| formula | symmetry | method | remark | energy of mixing from Fe2NiB2 and Fe2CoB2 in the Cmmm structure [meV/atom] |
|---|---|---|---|---|
| Fe4CoNiB4 | C2/m | PBEsol+SOC | doubtful: it includes the strain energy of another functional's geometry | 4.009 |